Computed values

When As4Se3Te3 (No. 8) (ε_biax = -1% in the (100) plane) is calculated with rVV10, the lowest optical phonon at the zone centre (negative if imaginary) is 22.25 cm⁻¹.
We ran DFT (r2SCAN) on CaFeO3 (Pm-3m) (on the lattice of BaFeO3) and found that its mean distance to the nearest neighbour is 2.133 Å and its mean distance from the Ca site to its 12 nearest neighbours is 2.785 Å.
When L12 TaIr3 (Pm-3m) (at 2 GPa) is calculated with hybrid DFT (HSE06), the lowest optical phonon at the zone centre (negative if imaginary) is 130.2 cm⁻¹.
When RbCuAg2TeSe (No. 8) is calculated with DFT (r2SCAN), the volume is 32.4 Å³ per atom.
We ran DFT (r2SCAN) on MgIn2Se4 (magnesium indium selenide) (No. 227) and found that its lowest optical phonon at the zone centre (negative if imaginary) is 43.03 cm⁻¹, its mean lattice thermal conductivity at 300 K is 3.477 W/(m K) and its mean lattice thermal conductivity at 300 K with a single isotope of each element is 3.496 W/(m K).
When ZrWIr6 intermetallic (No. 187) is calculated with DFT (r2SCAN), the resistivity from phonons at 300 K (in the basal plane) is 11.79 μΩ cm, the resistivity from phonons at 300 K (along c) is 9.806 μΩ cm, the electron-phonon coupling constant λ is 0.256 and the electrons' mean free path at 300 K is 14.09 nm.
We ran HISS on Mn2Co3Ga intermetallic (No. 65) (remark: doubtful: it relaxed to a cell whose proportions differ from the given one's by over 8%) and found that its volume is 13.9 Å³ per atom.
We ran PET-OMat-S+D3(BJ) (machine-learned potential) on the silver cadmium aluminum telluride AgCdAlTe3 (No. 8) and found that its lowest optical phonon at the zone centre (negative if imaginary) is 23.08 cm⁻¹.
When Ba2SrSeO6 (Fm-3m) is calculated with GW (G₀W₀@r2SCAN), the theoretical smallest direct gap is 5.122 eV.
We ran DFT (PBEsol) on PdRh2 (I4/mmm) and found that its formation energy is 0.06 eV per atom.
When the calcium thorium sulfide Ca2ThS4 (No. 65) is calculated with DFT (r2SCAN), the theoretical smallest direct gap is 3.011 eV.
We ran hybrid DFT (HSE06) on NbIr5Al4 intermetallic (No. 123) and found that its theoretical band gap is 0.00 eV.